Computed values

formula; space group; system; functional; remark; result
VPt3S8; P-3m1; Fe substituting for Pt (site 1 of 2), 1 in 9; HSEsol; -; "total magnetization of the cell 3.915 μB; maximum spin magnetic moment on a single atom 1.232 μB"
scrutinyite (PbO2); -; Ga replacing Pb (Ga_{Pb}), sublattice concentration 1/8; AM05; doubtful; "total magnetization of the cell 0.000 μB; maximum spin magnetic moment on a single atom 0.000 μB"
CaH2O2; P21/c; neutral H vacancy (site 2 of 2), 40-atom cell; DFT-PBEsol; -; "total magnetization of the cell 1 μB; maximum spin magnetic moment on a single atom 0.649 μB"
BiTaO4; P-1; Ir substituting for Ta (site 1 of 2), 1 in 4; optB88-vdW; -; "total magnetization of the cell 1.998 μB; maximum spin magnetic moment on a single atom 0.978 μB"
Ba3CaRu2O9; P6_3/mmc; neutral vacant O site (Va_{O}) (next to 2 Ru), cell size N_atoms = 30; r2SCAN+D3(BJ)-ATM; "not the ground state; doubtful: the cells may be in different spin or electronic states, so their differences needn't come from the stated change"; "total magnetization of the cell 10 μB; maximum spin magnetic moment on a single atom 1.643 μB"
BaBiO3; R3; Se replacing Bi (Se_{Bi}) (site 2 of 2), sublattice concentration 1/8; TPSSh; -; "total magnetization of the cell 1 μB; maximum spin magnetic moment on a single atom 0.156 μB"
YTaN2O; Pmc2_1; neutral vacant Y site (Va_{Y}), cell size N_atoms = 40; DFT-PBEsol; -; "total magnetization of the cell 1 μB; maximum spin magnetic moment on a single atom 0.245 μB"
Y3TaO7; P-1; P replacing O (P_{O}) (site 1 of 7), sublattice concentration 1/28; r2SCAN+D3(BJ)-ATM; -; "total magnetization of the cell 1 μB; maximum spin magnetic moment on a single atom 0.490 μB"
Ga4TeSe2S; P3m1; Sb replacing S (Sb_{S}), sublattice concentration 1/4; DFT (LDA); doubtful; "total magnetization of the cell 0.006 μB; maximum spin magnetic moment on a single atom 0.000 μB"
fergusonite LaNbO4; C2/c; Fe substituting for Nb, 1 in 4; PBEsol+SOC; -; "total magnetization of the cell 2.994 μB; maximum spin magnetic moment on a single atom 2.114 μB; maximum absolute site-resolved orbital moment m_orb 0.028 μB"
2H beta-CuCNS; -; Ta replacing Cu (Ta_{Cu}), sublattice concentration 1/8; DFT-PBEsol; doubtful: the moment doesn't fit the electron count, so bands are partly filled on this k-mesh; "total magnetization of the cell 1.556 μB; maximum spin magnetic moment on a single atom 0.332 μB"
Na5NpO6; C2/m; F replacing O (F_{O}) (site 1 of 2), sublattice concentration 1/18; DFT-PBEsol; -; "total magnetization of the cell 1 μB; maximum spin magnetic moment on a single atom 0.726 μB"
HfV2O7; Pa-3; Zr substituting for V, 1 in 8; DFT-PBEsol; -; "total magnetization of the cell 1 μB; maximum spin magnetic moment on a single atom 0.099 μB"
Mo15Co; Pm-3m; neutral vacant Mo site (Va_{Mo}) (site 2 of 4), cell size N_atoms = 32; DFT (r2SCAN); doubtful; total magnetization of the cell 4.287 μB
ilmenite NiTiO3; -; Y replacing Ti (Y_{Ti}), sublattice concentration 1/8; rMS-RPBEl; not the ground state; "total magnetization of the cell 15 μB; maximum spin magnetic moment on a single atom 1.611 μB"
RbKZnGe; Amm2; neutral vacant Ge site (Va_{Ge}) (site 1 of 2), cell size N_atoms = 32; AM05; doubtful; total magnetization of the cell 0.000 μB
MgBiO3; R3; Pb replacing Bi (Pb_{Bi}) (site 1 of 2), 25% Pb doping; rev-vdW-DF2; -; "total magnetization of the cell 0.965 μB; maximum spin magnetic moment on a single atom 0.154 μB"
wolframite InTaO4; P2/c; Ge substituting for Ta, 1 in 4; MS-B86bl; -; "total magnetization of the cell 1 μB; maximum spin magnetic moment on a single atom 0.313 μB"
NaCl; -; neutral vacant Cl site (Va_{Cl}), cell size N_atoms = 32; DFT-PBEsol; -; "total magnetization of the cell 1 μB; maximum spin magnetic moment on a single atom 0.012 μB"
HfSn2PtS8; P3m1; Br replacing S (Br_{S}) (site 6 of 8), sublattice concentration 1/24; DFT-PBEsol; doubtful; "total magnetization of the cell 0.000 μB; maximum spin magnetic moment on a single atom 0.000 μB"
Ba4GaTaO8; Cmmm; As substituting for O (next to 1 Ga and 1 Ta), 1 in 24; r2SCAN+D3(BJ); -; "total magnetization of the cell 1 μB; maximum spin magnetic moment on a single atom 0.356 μB"
Hf2SSe3; P3m1; Ta replacing Hf (Ta_{Hf}) (next to 3 S and 3 Se), sublattice concentration 1/8; r2SCAN+D3(BJ); doubtful; "total magnetization of the cell 0.997 μB; maximum spin magnetic moment on a single atom 0.493 μB"
KNaTiF6; P312; neutral vacant F site (Va_{F}), cell size N_atoms = 27; r2SCAN+D3(BJ)-ATM; -; "total magnetization of the cell 1 μB; maximum spin magnetic moment on a single atom 0.583 μB"
Y2H2BrI3; P3m1; neutral I vacancy (site 1 of 3), 32-atom cell; DFT (LDA); -; "total magnetization of the cell 1 μB; maximum spin magnetic moment on a single atom 0.092 μB"
FrPbF3; R3c; Bi replacing Pb (Bi_{Pb}), sublattice concentration 1/6; TASK; -; "total magnetization of the cell 1.008 μB; maximum spin magnetic moment on a single atom 0.444 μB"
15R-ZnS; R3m; Sb substituting for S (site 4 of 5), 20% Sb; LDA+U; doubtful; "total magnetization of the cell 0.000 μB; maximum spin magnetic moment on a single atom 0.000 μB"
Na2Mn3Cl8; R-3m; Se substituting for Cl (3-fold site), 1 in 16; TASK; -; "total magnetization of the cell 29 μB; maximum spin magnetic moment on a single atom 4.633 μB"
In5AlP2As4; P3m1; neutral As vacancy (site 4 of 4), 48-atom cell; DFT-PBEsol; doubtful: the moment doesn't fit the electron count, so bands are partly filled on this k-mesh; "total magnetization of the cell 0.556 μB; maximum spin magnetic moment on a single atom 0.048 μB"
Cd5S3Se2; Cm; P replacing S (P_{S}) (site 1 of 2), sublattice concentration 1/9; hybrid DFT (HSE06); doubtful; "total magnetization of the cell 0.255 μB; maximum spin magnetic moment on a single atom 0.086 μB"
Ga4Al2PSb5; P3m1; Ge substituting for Ga (site 4 of 4), 1 in 12; DFT (LDA); doubtful; "total magnetization of the cell 0.000 μB; maximum spin magnetic moment on a single atom 0.000 μB"
Np2Se5; P4_2/nmc; Sb replacing Se (Sb_{Se}) (4-fold site), 5% Sb doping; hybrid DFT (HSE06); -; "total magnetization of the cell 27.07 μB; maximum spin magnetic moment on a single atom 3.517 μB"
K2TiWN4; I-4; neutral Ti on the W site (Ti_{W}), cell size N_atoms = 40; DFT (r2SCAN); -; "total magnetization of the cell 2 μB; maximum spin magnetic moment on a single atom 0.275 μB"